Task: estimate the r²SCAN result for U2BC in P21/m, #11.
Answer: ΔEf -0.20 eV/atom

Q: What does HSEsol give for K2CuBi in Cmcm?
A: The ΔEf is -0.30 eV/atom.

Q: What does r2SCAN+rVV10 give for Rb2Mn3S4 in P1, #1?
A: The ΔEf is -1.29 eV/atom.

Q: What does HSE06 give for Y2MnCrO7 in Imma, #74?
A: The ΔEf is -2.72 eV/atom.